First-principles data

AuReO4 (No. 88) | DFT-PBEsol | density: 9.123 g/cm³ | mean distance to the nearest neighbour: 1.866 Å | lattice constant a: 5.456 Å | lattice constant c: 10.94 Å | mean distance from the Au site to its 8 nearest neighbours: 2.531 Å
LiAsO2 (No. 166) | DFT-PBE | density: 4.352 g/cm³ | mean distance to the nearest neighbour: 2.209 Å | lattice constant a: 3.148 Å | lattice constant c: 15.19 Å | mean distance from the As site to its 6 nearest neighbours: 2.202 Å